Simulation summary

Crystal	Symmetry	Case	Method	Remark	Result
Ti2TaGe (110)	P4/mmm	slab thickness = 7.0 Å	r2SCAN	-	surface energy 1.92 J/m²
YScCSe	R3m	neutral Xe interstitial, 64-atom cell, from the pure elements	r2SCAN+SOC	doubtful: it includes the strain energy of another functional's geometry	formation energy 9.28 eV
HfSeTe	-	neutral Hf vacancy (next to 4 Se and 2 Te) in a sheet, 27-atom cell	PBEsol	doubtful	ionization energy 5.22 eV
Ir4In3Sn3	P2/m	-	r2SCAN+rVV10	-	density of states within about 0.4 eV of the Fermi level 0.335 states/eV per atom
Ba2GaAsP (100)	Pmmn	slab thickness = 8.6 Å	WC	doubtful: it includes the strain energy of another functional's geometry	surface energy 0.43 J/m²
Ag2Cu5Al5	P3m1	neutral Ag vacancy defect (next to 9 Ag and 3 Al), 48 atoms per supercell	PBEsol	-	density of states within about 0.4 eV of the Fermi level 0.332 states/eV per atom
IrNi2Sb6 (11-20)	P-31m	slab thickness = 6.6 Å	PBEsol	-	work function 4.45 eV
Zr3NbCo8	Cm	neutral Zr-on-Co antisite defect (site 4 of 4), pure-element reservoirs, 36-atom supercell	r2SCAN	-	formation energy 0.96 eV
Pt2CuAl	P4/mmm	Mn substituting for Pt, 1 in 16	PBEsol	-	density of states within about 0.4 eV of the Fermi level 0.276 states/eV per atom; spin polarisation near the Fermi level -26.24 %; net spin moment of the cell 3.916 μB; largest spin moment on one atom 3.477 μB
YNiZnSi2 (100)	I-4m2	slab thickness = 3.9 Å	PBEsol+DMFT	-	largest lasting moment of a d shell in the paramagnet 0.043 μB; largest instantaneous moment of a d shell 0.967 μB; mass enhancement of the quasiparticles 1.091
Ta7Ni6	R-3m	-	EAM (force field)	-	volume 14.2 Å³ per atom
LaRu2SiAs	I4mm	neutral As vacancy defect, pure-element reservoirs, 25-atom supercell	r2SCAN	-	formation energy 4.72 eV